Crystal & Space group & System & Method & Remark & E$_f$ [eV] \\
\hline
In4PAs3 & I-42m & neutral As vacancy (site 2 of 2), 32-atom cell, from the pure elements & DFT-LDA & doubtful: it includes the strain energy of another functional's geometry & 2.78 \\